First-principles data

Sb$_3$Te$_2$Se$_2$(110) surface in C2/m, 12.2 Å slab by r2SCAN → calculated E$_{gap}$ 0.00 eV
intermetallic TaVFe$_4$ in F$\bar{4}$3m by HSE06 → density of electronic states g(E) within roughly 0.4 eV on either side of the Fermi level 0.298 states/eV per atom, degree of spin polarisation around E$_F$ 49.14 %, max. atomic spin moment m$_s$ 2.752 μB
Fe2Co5Ni in I4/mmm by r2SCAN → max. atomic spin moment m$_s$ 2.904 μB
intermetallic Pt$_3$Ni(11$\bar{2}$0) surface in R$\bar{3}$m, 6.8 Å slab by r2SCAN → work function φ 4.85 eV
intermetallic TiPtNi$_3$Al$_5$ in P1, neutral nickel-site vacancy (V$_{\mathrm{Ni}}$) (next to 8 Al, 2 Ni and 2 Pt), 30-site supercell, all Δμ = 0 relative to the elemental phases by r2SCAN → formation enthalpy 1.10 eV
Cs$_2$KI$_3$ (cesium potassium iodide) in P$\bar{3}$m1, (11$\bar{2}$0) slab, 10.5 Å slab by HSE06 → surface energy σ 0.14 J/m2
MnC6N6H8O2 in C2/m, monoclinic, neutral vacancy on the O sublattice (VO), 46-atom supercell, referenced to the pure elements by optB88-vdW (remark: doubtful: it includes the strain energy of another functional's geometry) → formation enthalpy 2.17 eV
intermetallic Zr$_3$CoNi$_2$Al$_3$(10$\bar{1}$0) surface in P$\bar{6}$2m, 17.6 Å slab by r2SCAN → density of electronic states g(E) within roughly 0.2 eV on either side of the Fermi level 0.715 states/eV per atom
Ca2Pt2GaSn3 in Cm, (010) surface, 10.9 Å film by PBEsol → calculated E$_{gap}$ 0.00 eV
KNa$_2$Au$_3$P$_2$ (potassium sodium gold phosphide) in R$\bar{3}$m, neutral potassium on the gold site (K$_{\mathrm{Au}}$), 32-site supercell, all Δμ = 0 relative to the elemental phases by rev-vdW-DF2 (remark: doubtful: it includes the strain energy of another functional's geometry) → formation enthalpy 1.33 eV
anatase titania in I4$_1$/amd, neutral titanium-site vacancy (V$_{\mathrm{Ti}}$), supercell of 30 atoms, under oxygen-rich conditions by PBEsol → formation enthalpy 6.28 eV
intermetallic Sr$_6$RhGa$_2$(10$\bar{1}$0) surface in P$\bar{6}$2m, 15.3 Å slab by r2SCAN+SOC → calculated E$_{gap}$ 0.00 eV
Mg4Ag3In in P4/mmm, neutral In vacancy, 64-atom cell, from the pure elements by HSE06 (remark: doubtful: it includes the strain energy of another functional's geometry) → formation enthalpy 0.33 eV
Ti$_3$InS$_6$ (titanium indium sulfide) in R$\bar{3}$, (11$\bar{2}$0) slab, 11.6 Å slab by HSE06 → work function φ 5.07 eV
SrLu2O4 in Cmcm by r2SCAN-L → calculated largest eigenvalue gap in the neighborhood of the Fermi level 3.178 eV, calculated energy separation between the highest filled and lowest empty states 3.178 eV
Au2CuIn in I4/mmm, (100) surface, 4.2 Å film by LDA (remark: doubtful: it includes the strain energy of another functional's geometry) → surface energy σ 1.31 J/m2
Ti$_6$Ga$_2$As (titanium gallium arsenide) in P$\bar{6}$2m, (10$\bar{1}$0) slab, 12.1 Å slab by AM05 → work function φ 3.56 eV
intermetallic MgLaNi$_2$Ga$_2$(11$\bar{2}$0) surface in P$\bar{3}$m1, 4.2 Å slab by r2SCAN → average nearest-neighbor distance 2.468 Å, vertical distance between the film's topmost and bottommost nuclei 2.693 Å, separation of the closest pair of atoms 2.322 Å
Y2Pt2Bi in P4/mbm, (100) surface, 7.9 Å film by r2SCAN+SOC (remark: doubtful) → density of electronic states g(E) within roughly 0.2 eV on either side of the Fermi level 0.398 states/eV per atom
CdI2-type hafnium(IV) telluride by r2SCAN+rVV10 → density of electronic states g(E) within roughly 0.4 eV on either side of the Fermi level 0.206 states/eV per atom
Y$_6$AsSe$_5$ in C2/m, neutral oxygen interstitial (O$_{\mathrm{i}}$), 36-site supercell, all Δμ = 0 relative to the elemental phases by optB88-vdW (remark: doubtful: it includes the strain energy of another functional's geometry) → formation enthalpy -4.56 eV
Li4Tl2ICl5 in I-42m by r2SCAN → electron effective mass m* 0.61 m_e
TiRhPtZn in I-4m2, (100) surface, 8.0 Å film by HISS → calculated E$_{gap}$ 0.00 eV
Mn3Fe in I4/mmm, (100) surface, 8.7 Å film by MEAM (force field) → surface energy σ 1.76 J/m2